| Formula | System | Theory | Remark | Minimum log10 ratio of the uptake rate on Ru(0001) to that on TiO2 at 250 °C | Minimum log10 ratio of the uptake rate on Ru(0001) to that on TiO2 at 350 °C | Upper bound on log10 of the uptake-rate ratio, Ru(0001) to TiO2, at 250 °C | Upper bound on log10 of the uptake-rate ratio, Ru(0001) to TiO2, at 350 °C |
|---|---|---|---|---|---|---|---|
| clean (0001) surface of ruthenium in comparison with amorphous TiO2 bearing 4.1 OH per square nanometer | initial uptake of tricarbonyl(trimethylenemethane)ruthenium after the inhibitor acetic acid (100 Pa; a layer with a one-molecule gap in each cell wherever it stays), under 10 Pa of precursor | transition-state theory on rev-vdW-DF2//r2SCAN+rVV10 (no better than guessing on published processes) | this method missed its lab check on sticking probabilities; first steps on ideal surfaces, not a film's selectivity; one patch of a glass that a learned potential made; the limits are for a further step that takes 1 s or no time; this approach missed its lab check on selectivity; uptake on Ru(0001) is rough | -13.4 | -11.2 | -11.5 | -7.6 |